Computed values

* amorphous In-Ga-Zn oxide (In:Ga:Zn = 1:1:4), Ga atom (bonded to 4 O at 1.83 to 1.88 Å) (the higher in coupling of 2 such), defect-free, quenched sample 5: LAK on r²SCAN geometries (remark: such values missed their lab check; a learned potential made the glass) quadrupole coupling C_Q of ⁷¹Ga 15.2 MHz
* Ga-Zn-O in the amorphous phase (Ga:Zn at. ratio 1:5), Zn atom (bonded to 5 O; 3.96 Å from the defect) at interstitial H (charge -1; as H on metal; nearest metals Zn at 1.7 Å, Zn at 2.0 Å, Zn at 2.4 Å, Zn at 2.5 Å and Zn at 2.9 Å): LAK on r²SCAN geometries (remark: such values missed their lab check; a learned potential made the glass; usually not the lowest form at this charge) quadrupole coupling C_Q of ⁶⁷Zn -11.5 MHz
* ordered In0.5Al0.5P [P-4m2, no. 115], Zn atom occupying an In lattice site, chemical potentials referenced to the elemental phases: r²SCAN with HSE06 band edges (remark: not checked against measurements) formation energy with Fermi level in mid gap 0.18 eV, most stable charge with Fermi level in mid gap -1 e
* interstitial Ni in amorphous InGaZnO4, q = +2, mean over supercells: r2SCAN (remark: a learned potential made the glass) Bader charge of Ni (at the transition state of migration) 1.19 e, net spin moment (at the transition state of migration) 2 μB, distance from Ni to its nearest atom (at the transition state of migration) 1.87 Å, strain energy of the glass (at the transition state of migration) 3.29 eV